## PbBaCl$_{4}$(101) [P4/mmm, #123], 8.2 Å thick
DFT (r2SCAN) results
valence band maximum below the vacuum level: 7.1 eV

## ilmenite-type ZnSiO3 [R-3], (11-20) surface, 4.8 Å film
DFT (r2SCAN) results
valence band maximum below the vacuum level: 7.2 eV